melt-quenched amorphous InGaZnO4 (quench rate 3 K/ps), Zn atom (bonded to 5 O; 3.13 Å from the defect) at interstitial H (charge -1; as H on metal; nearest metals Zn at 1.8 Å, Zn at 2.0 Å, Ga at 2.0 Å, Ga at 2.8 Å and Zn at 3.1 Å)
functional: HSE06 on r²SCAN geometries
remark: such values missed their lab check; a learned potential made the glass; usually not the lowest form at this charge
⁶⁷Zn quadrupole coupling constant (C_Q): -27.3 MHz

amorphous In-Zn mixed oxide with a molar In-to-Zn ratio of 2:1, O atom (bonded to 3 In; 1.80 Å from the defect) at interstitial H (charge +1; as a hydroxyl; nearest metals Zn at 2.3 Å, In at 2.6 Å, In at 2.6 Å, Zn at 2.6 Å and In at 2.9 Å)
functional: r2SCAN meta-GGA
remark: such values missed their lab check; a learned potential made the glass
¹⁷O C_Q: 3.58 MHz
asymmetry η_Q of the quadrupole coupling tensor: 0.37